Computed values

compound  system  functional  remark  result
perovskite CaTiO3  (001) film clamped to the lattice of SrMoO3, space group Pmn21  DFT-LDA  not checked against measurements  total-energy difference (strained minus stress-free cell) 161.0 meV per formula unit; mean of the two in-plane principal stresses (tension taken as positive) 9.8 GPa; biaxial strain (positive = tensile) 4.04 %
rutile-type TiO2  (100) film at -3% biaxial strain, space group Pnnm  r2SCAN+rVV10  not checked against measurements  total-energy difference (strained minus stress-free cell) 57.2 meV per formula unit; mean of the two in-plane principal stresses (tension taken as positive) -10.0 GPa
rutile TiO2 with 1 Zr for Ti in 8 formula units  (110) film at +2% biaxial strain, space group Cm  r2SCAN+rVV10  not checked against measurements; for one orientation of the dopants; its symmetry isn't settled  total-energy difference (strained minus stress-free cell) 31.3 meV per formula unit; mean of the two in-plane principal stresses (tension taken as positive) 7.2 GPa
perovskite phase of GdScO3  (001) film at -2% biaxial strain, space group P21/m  r2SCAN+rVV10  not checked against measurements  total-energy difference (strained minus stress-free cell) 50.5 meV per formula unit; mean of the two in-plane principal stresses (tension taken as positive) -6.5 GPa
rutile TiO2 with 2 Ga for Ti and 1 O vacancy in 8 formula units  lowest arrangement found, (001) film at -2% biaxial strain, space group Cm  r2SCAN+rVV10  not checked against measurements  total-energy difference (strained minus stress-free cell) 25.6 meV per formula unit; mean of the two in-plane principal stresses (tension taken as positive) -6.8 GPa
rutile TiO2 with 1 Al for Ti and 1 interstitial H in 8 formula units  lowest arrangement found, (001) film at 0% biaxial strain, space group P1  DFT-LDA  not checked against measurements  total-energy difference (strained minus stress-free cell) 0.0 meV per formula unit; mean of the two in-plane principal stresses (tension taken as positive) 0.0 GPa
perovskite phase of LaScO3  (001) film at +2% biaxial strain, space group P21/m  r2SCAN+rVV10  not checked against measurements  total-energy difference (strained minus stress-free cell) 49.4 meV per formula unit; mean of the two in-plane principal stresses (tension taken as positive) 5.8 GPa
perovskite phase of NaTaO3  (001) film at +3% biaxial strain, space group Cc  DFT (PBEsol)  not checked against measurements  total-energy difference (strained minus stress-free cell) 86.1 meV per formula unit; mean of the two in-plane principal stresses (tension taken as positive) 6.8 GPa
rutile-type TiO2 with 1 Al and 1 Ta substituted on the Ti sublattice per 8-formula-unit cell  lowest arrangement found, (110) film clamped to the lattice of IrO2, space group Cm  DFT (PBEsol)  not checked against measurements; for one orientation of the dopants  total-energy difference (strained minus stress-free cell) 137.1 meV per formula unit; mean of the two in-plane principal stresses (tension taken as positive) 7.9 GPa; in-plane strain imposed via the basal lattice parameter (positive = tensile) -2.61 %; in-plane strain imposed via lattice parameter c (positive = tensile) 6.96 %
rutile-type TiO2 with 1 Al and 1 Ta substituted on the Ti sublattice per 8-formula-unit cell  lowest arrangement found, (101) film clamped to the lattice of MoO2, space group P1  DFT (PBEsol)  not checked against measurements; for one orientation of the dopants  total-energy difference (strained minus stress-free cell) 88.9 meV per formula unit; mean of the two in-plane principal stresses (tension taken as positive) 10.0 GPa; in-plane strain imposed via the basal lattice parameter (positive = tensile) 5.52 %; in-plane strain imposed via lattice parameter c (positive = tensile) -5.96 %
rutile-type TiO2 with 2 substitutional Al on the Ti sublattice and 1 vacancy on the O sublattice per 8-formula-unit cell  lowest arrangement found, (101) film strained 50% of the way to the lattice of SnO2, space group P1  DFT-LDA  not checked against measurements  total-energy difference (strained minus stress-free cell) 46.0 meV per formula unit; mean of the two in-plane principal stresses (tension taken as positive) 8.3 GPa; in-plane strain imposed via the basal lattice parameter (positive = tensile) 2.45 %; in-plane strain imposed via lattice parameter c (positive = tensile) 4.52 %
perovskite SrTiO3 with 4 Ca for Sr in 8 formula units  one quasi-random cell, (001) film clamped to the lattice of SrVO3, space group Pm  DFT-LDA  not checked against measurements; the perovskite cell's tilts and polarity may come from its cation order; for one orientation of the dopants  total-energy difference (strained minus stress-free cell) 20.0 meV per formula unit
Be-substituted rocksalt MgO (2 Be_Mg per 16-f.u. cell)  one quasi-random cell, (111) film at +1% biaxial strain, space group P1  DFT (PBEsol)  not checked against measurements  total-energy difference (strained minus stress-free cell) 3.7 meV per formula unit; mean of the two in-plane principal stresses (tension taken as positive) 3.2 GPa
perovskite (SrTiO3)_8 containing 4 substitutional Ba at Sr positions  one quasi-random cell, (001) film clamped to the lattice of LaNiO3, space group P42mc  DFT-LDA  not checked against measurements; functionals give different forms of the perovskite cell; for one orientation of the dopants  total-energy difference (strained minus stress-free cell) 152.7 meV per formula unit; mean of the two in-plane principal stresses (tension taken as positive) -10.5 GPa; biaxial strain (positive = tensile) -3.65 %
rutile-type TiO2  (101) film strained 50% of the way to the lattice of MoO2, space group P1  DFT-LDA  not checked against measurements; its symmetry isn't settled  total-energy difference (strained minus stress-free cell) 30.2 meV per formula unit; mean of the two in-plane principal stresses (tension taken as positive) 7.1 GPa; in-plane strain imposed via the basal lattice parameter (positive = tensile) 2.89 %; in-plane strain imposed via lattice parameter c (positive = tensile) -2.76 %
rutile-type TiO2 with 2 substitutional Al on the Ti sublattice and 1 vacancy on the O sublattice per 16-formula-unit cell  lowest arrangement found, (101) film clamped to the lattice of SnO2, space group P1  DFT-LDA  not checked against measurements; the rutile cell can't hold a distortion that may lower it; for one orientation of the dopants  total-energy difference (strained minus stress-free cell) 139.4 meV per formula unit; mean of the two in-plane principal stresses (tension taken as positive) 12.6 GPa; in-plane strain imposed via the basal lattice parameter (positive = tensile) 4.15 %; in-plane strain imposed via lattice parameter c (positive = tensile) 9.60 %
perovskite phase of SrHfO3  (001) film at 0% biaxial strain, space group Pnma  r2SCAN+rVV10  not checked against measurements  total-energy difference (strained minus stress-free cell) 0.1 meV per formula unit; mean of the two in-plane principal stresses (tension taken as positive) 0.1 GPa
perovskite phase of CaHfO3  (001) film at -2% biaxial strain, space group P21/m  r2SCAN+rVV10  not checked against measurements  total-energy difference (strained minus stress-free cell) 57.6 meV per formula unit; mean of the two in-plane principal stresses (tension taken as positive) -7.5 GPa
rutile-type TiO2 with 1 Sn substituted for Ti per 8 formula units  (001) film at -2% biaxial strain, space group C2/m  DFT (PBEsol)  not checked against measurements; functionals give different space groups  total-energy difference (strained minus stress-free cell) 27.4 meV per formula unit; mean of the two in-plane principal stresses (tension taken as positive) -7.1 GPa
rutile TiO2 with 2 La for Ti and 1 O vacancy in 8 formula units  lowest arrangement found, (101) film clamped to the lattice of SnO2, space group P1  r2SCAN+rVV10  not checked against measurements; the rutile cell is probably only metastable; the rutile cell is partly reconstructed; for one orientation of the dopants  total-energy difference (strained minus stress-free cell) 48.4 meV per formula unit; mean of the two in-plane principal stresses (tension taken as positive) -5.2 GPa; in-plane strain imposed via the basal lattice parameter (positive = tensile) -4.84 %; in-plane strain imposed via lattice parameter c (positive = tensile) 3.64 %
Ruddlesden-Popper phase Sr4Ti3O10  (001) film at -2% biaxial strain, space group Cmce  DFT (PBEsol)  not checked against measurements  total-energy difference (strained minus stress-free cell) 162.9 meV per formula unit; mean of the two in-plane principal stresses (tension taken as positive) -6.1 GPa
perovskite phase of SrSnO3  (001) film at 0% biaxial strain, space group Pnma  DFT-LDA  not checked against measurements  total-energy difference (strained minus stress-free cell) 0.0 meV per formula unit; mean of the two in-plane principal stresses (tension taken as positive) 0.1 GPa
perovskite SrTiO3 with 1 La for Sr and 1 Al for Ti in 4 formula units  lowest arrangement found, (001) film at 0% biaxial strain, space group P1  r2SCAN+rVV10  not checked against measurements; for one orientation of the dopants  total-energy difference (strained minus stress-free cell) 1.4 meV per formula unit; mean of the two in-plane principal stresses (tension taken as positive) 1.1 GPa
Be-substituted rocksalt MgO (2 Be_Mg per 16-f.u. cell)  one quasi-random cell, (001) film clamped to the lattice of TiN, space group P1  DFT-LDA  not checked against measurements  total-energy difference (strained minus stress-free cell) 2.3 meV per formula unit; mean of the two in-plane principal stresses (tension taken as positive) 2.3 GPa; biaxial strain (positive = tensile) 0.86 %
rutile TiO2 with 2 Al for Ti and 1 O vacancy in 8 formula units  lowest arrangement found, (101) film strained 50% of the way to the lattice of IrO2, space group P1  DFT-LDA  not checked against measurements  total-energy difference (strained minus stress-free cell) 0.8 meV per formula unit; mean of the two in-plane principal stresses (tension taken as positive) 0.0 GPa; in-plane strain imposed via the basal lattice parameter (positive = tensile) -0.71 %; in-plane strain imposed via lattice parameter c (positive = tensile) 3.63 %
rutile TiO2 with 1 Sn for Ti in 8 formula units  (101) film clamped to the lattice of MoO2, space group P1  DFT-LDA  not checked against measurements; for one orientation of the dopants  total-energy difference (strained minus stress-free cell) 76.1 meV per formula unit; mean of the two in-plane principal stresses (tension taken as positive) 9.7 GPa; in-plane strain imposed via the basal lattice parameter (positive = tensile) 5.17 %; in-plane strain imposed via lattice parameter c (positive = tensile) -6.60 %
rutile-type TiO2  (101) film strained 25% of the way to the lattice of RhO2, space group P21/c  DFT (PBEsol)  not checked against measurements; its symmetry isn't settled  total-energy difference (strained minus stress-free cell) 1.1 meV per formula unit; mean of the two in-plane principal stresses (tension taken as positive) -1.3 GPa; in-plane strain imposed via the basal lattice parameter (positive = tensile) -0.68 %; in-plane strain imposed via lattice parameter c (positive = tensile) 1.19 %
perovskite SrTiO3 with 3 Ba for Sr in 4 formula units  lowest arrangement found, (001) film at +2% biaxial strain, space group Pmm2  DFT (PBEsol)  not checked against measurements; for one orientation of the dopants  total-energy difference (strained minus stress-free cell) 19.9 meV per formula unit; mean of the two in-plane principal stresses (tension taken as positive) 2.8 GPa
perovskite (SrTiO3)_8 containing 4 substitutional Ba at Sr positions  one quasi-random cell, (001) film at -3% biaxial strain, space group P42mc  DFT (PBEsol)  not checked against measurements; for one orientation of the dopants  total-energy difference (strained minus stress-free cell) 75.1 meV per formula unit; mean of the two in-plane principal stresses (tension taken as positive) -7.0 GPa
perovskite phase of LaAlO3  (110) film at -2% biaxial strain, space group Imma  DFT (PBEsol)  not checked against measurements  total-energy difference (strained minus stress-free cell) 51.2 meV per formula unit; mean of the two in-plane principal stresses (tension taken as positive) -8.5 GPa
perovskite (SrTiO3)_8 containing 4 substitutional Ca at Sr positions  one quasi-random cell, (001) film clamped to the lattice of LaNiO3, space group Pm  DFT-LDA  not checked against measurements; the perovskite cell's tilts and polarity may come from its cation order; for one orientation of the dopants  total-energy difference (strained minus stress-free cell) 35.2 meV per formula unit
rutile-type TiO2 with 1 Si substituted for Ti per 8 formula units  (101) film clamped to the lattice of MoO2, space group P1  DFT (PBEsol)  not checked against measurements  total-energy difference (strained minus stress-free cell) 100.4 meV per formula unit; mean of the two in-plane principal stresses (tension taken as positive) 8.5 GPa; in-plane strain imposed via the basal lattice parameter (positive = tensile) 6.48 %; in-plane strain imposed via lattice parameter c (positive = tensile) -4.80 %